Calculated properties

Within HISS, a near-interfacial H_i defect in the SiO2-on-Si(001) structure (model #2) (3.9 Å deep in the amorphous SiO2 measured from interface #1, number of H bonds 1 for charge +1 e and 1 for charge -1 e) (remark: one site in one model; shallow levels aren't counted; its rebonding leaves an atom further out short of a bond; the defect moves or rebonds away from this site) is found to have a thermodynamically stable charge state with the Fermi level at the Si valence band maximum of 1 e and a q at E_F = E_CBM of Si of -1 e.